DFT results

Calculations on a 2D sheet of ZrHfS2Te2 with HSEsol (remark: doubtful: this k-mesh is coarse for a metal) yield a work function φ of 5.17 eV.
With DFT (PBE), we obtain for a slab cut parallel to the (001) plane of ScAu2 intermetallic (≈13 Å thick, Au → Cu substitution at the outermost Au sites) a work function φ of 4.50 eV.
With BLYP, we obtain for a C16 FeZr2(101) slab (4.2 Å thin film) a work function φ of 2.65 eV.
With DFT (PBEsol), we obtain for a (010) slab of TiTaAl6 intermetallic (C2/m, No. 12) (7.6 Å thin film) a work function φ of 4.42 eV.